β-silicon nitride, Re dopant on a Si site, net spin 1 μB at charge +2 and 2 μB at charge +1
functional: HSE06 hybrid DFT
remark: such barriers missed their lab check, and real ones can be far lower
ΔE$_b$ for hole capture, q = +1 (classical, from potential energy curves along the configuration coordinate): 0.00 eV
Marcus barrier for hole capture in charge state +1: 0.00 eV

m-hafnium oxide, pair made of the N interstitial and the H interstitial, net spin 1 μB at charge +1 and 0 μB at charge 0, in a metastable form at charge 0
functional: DD-r²SCAN
remark: one charge is never the lowest (negative U); the host also self-traps holes; from an extrapolated curve; such barriers missed their lab check, and real ones can be far lower
ΔE$_b$ for hole capture, q = 0 (classical, from potential energy curves along the configuration coordinate): 0.31 eV

α-quartz SiO2 (P3221), interstitial Ir, net spin 0 μB at charge +3 and 1 μB at charge +2, in a metastable form at charge +2
functional: HSE06 hybrid DFT
remark: a lower electronic state was found; an unsure charge correction; such barriers missed their lab check, and real ones can be far lower
ΔE$_b$ for hole capture, q = +2 (classical, from potential energy curves along the configuration coordinate): 0.29 eV
Marcus barrier for hole capture in charge state +2: 0.27 eV

wurtzite GaN (P63mc), Sc on Ga's site next to a vacancy of N, net spin 0 μB at charge +3 and 1 μB at charge +2, in a metastable form at charge +2
functional: r2SCAN meta-GGA
remark: the pair isn't bound at some charges; one vibration describes it poorly; one charge would lose its carrier to a band; such barriers missed their lab check, and real ones can be far lower
classical electron capture barrier at charge +3 from the configuration coordinate diagram: 2.10 eV
nonradiative electron capture barrier in the Marcus approximation, charge state +3 before capture: 0.81 eV
ΔE$_b$ for hole capture, q = +2 (classical, from potential energy curves along the configuration coordinate): 0.49 eV
Marcus barrier for hole capture in charge state +2: 0.34 eV

diamond cubic Si (Fd-3m), interstitial vanadium (V, which isn't a vacancy), net spin 4 μB at charge +1 and 5 μB at charge 0
functional: HSE06 hybrid DFT
remark: the spin is unsure; this level is far from its measurements; such barriers missed their lab check, and real ones can be far lower
classical electron capture barrier at charge +1 from the configuration coordinate diagram: 0.15 eV
nonradiative electron capture barrier in the Marcus approximation, charge state +1 before capture: 0.13 eV

ordered Hf$_{0.5}$Zr$_{0.5}$O$_2$ (Pc), W dopant on a Hf site, net spin 2 μB at charge 0 and 3 μB at charge -1
functional: HSE06 hybrid DFT
remark: from an extrapolated curve; such barriers missed their lab check, and real ones can be far lower
classical electron capture barrier at charge 0 from the configuration coordinate diagram: 0.04 eV
nonradiative electron capture barrier in the Marcus approximation, charge state 0 before capture: 0.04 eV

4H-SiC (P63mc), P on Si's site next to interstitial H, on the quasi-cubic site of Si, net spin 0 μB at charge +2 and 1 μB at charge +1, in a metastable form at charge +1
functional: DD-r²SCAN
remark: one charge is never the lowest (negative U); it has rearranged away from the named sites; the pair isn't bound at some charges; one vibration describes it poorly; from an extrapolated curve; such barriers missed their lab check, and real ones can be far lower
classical electron capture barrier at charge +2 from the configuration coordinate diagram: 0.02 eV
nonradiative electron capture barrier in the Marcus approximation, charge state +2 before capture: 0.02 eV
Marcus barrier for hole capture in charge state +1: 0.48 eV

diamond-cubic germanium (Fd$\bar{3}$m), Ag on a lattice site, net spin 1 μB at charge -2 and 0 μB at charge -3
functional: DD-r²SCAN
remark: one charge would lose its carrier to a band; from an extrapolated curve; such barriers missed their lab check, and real ones can be far lower
ΔE$_b$ for hole capture, q = -3 (classical, from potential energy curves along the configuration coordinate): 1.85 eV

α-alumina, C interstitial, net spin 0 μB at charge 0 and 1 μB at charge -1
functional: DD-r²SCAN
remark: a lower electronic state was found; such barriers missed their lab check, and real ones can be far lower
classical electron capture barrier at charge 0 from the configuration coordinate diagram: 1.14 eV
nonradiative electron capture barrier in the Marcus approximation, charge state 0 before capture: 0.82 eV
Marcus barrier for hole capture in charge state -1: 2.28 eV

monoclinic zirconia (P2$_1$/c), Re dopant on a Zr site, net spin 2 μB at charge -1 and 1 μB at charge -2, in a metastable form at charge -1
functional: HSE06 hybrid DFT
remark: one charge is never the lowest (negative U); the spin is unsure; such barriers missed their lab check, and real ones can be far lower
classical electron capture barrier at charge -1 from the configuration coordinate diagram: 0.05 eV
nonradiative electron capture barrier in the Marcus approximation, charge state -1 before capture: 0.05 eV

β-gallium oxide, Cr dopant on a Ga site, on the Ga site with 6 O neighbours at a mean 2.00 Å, net spin 1 μB at charge +2 and 2 μB at charge +1, in a metastable form at charge +2
functional: r2SCAN meta-GGA
remark: may be a broken-symmetry spin state; the carrier changes its orbital on the way; one charge would lose its carrier to a band; the host also self-traps holes; such barriers missed their lab check, and real ones can be far lower
ΔE$_b$ for hole capture, q = +1 (classical, from potential energy curves along the configuration coordinate): 0.31 eV